## cubic V3Ge(100)/trigonal GeO2(10-11) contact
r2SCAN+rVV10 with HSE06 band edges results
remark: this method failed a lab check: a barrier's change between two metals on one substrate
electron barrier: 0.40 eV
hole barrier: 5.03 eV